Computed values

vacant O site with 2 N occupying 2 adjacent O sites, near the amorphous SiO2/amorphous InGaZnO4 interface, 0.3 Å into the a-SiO2 from interface 1 | r²SCAN (remark: one site in one model; a metastable level in HSE06; involves a charge at which two N have bonded as N2 or its anion; the defect moves or rebonds away from this site; includes a wider rearrangement of the stack; the same calculation in HSE06 missed its lab check) | +2/+1 trap level above the valence band edge of amorphous InGaZnO4 0.68 eV